| Formula | Symmetry | Functional | Result |
|---|---|---|---|
| orthorhombic Zr₃Rh₂PdZnAl₂ | #38 | r2SCAN | mean Bader basin volume (Zr) 14.1 Å³; mean Bader basin volume (Rh) 25.0 Å³; mean Bader basin volume (Pd) 25.7 Å³; mean Bader basin volume (Zn) 15.6 Å³; mean Bader basin volume (Al) 10.4 Å³ |
| monoclinic C₄H₇N₃O₂ | #14 | r²SCAN+rVV10 | nearest neighbours (H–O) 0.97 Å; nearest neighbours (H–N) 1.02 Å; nearest neighbours (C–H) 1.08 Å; nearest neighbours (C–O) 1.26 Å; nearest neighbours (C–N) 1.33 Å |
| monoclinic nickel cobalt telluride (Ni₃CoTe₈) | #12 | r²SCAN+rVV10 | permittivity at 633 nm (ε1) -7.6; permittivity at 633 nm (ε2) 23 |
| monoclinic BaGaH₄I | #12 | r2SCAN | electrons per atom (filled shells, Ba 5p) 6.0; band centre from the valence band top (filled shells, Ba 5p) -12.10 eV; electrons per atom (filled shells, Ga 4s) 0.9; band centre from the valence band top (filled shells, Ga 4s) -6.29 eV; electrons per atom (filled shells, Ga 4p) 2.0; band centre from the valence band top (filled shells, Ga 4p) -2.05 eV |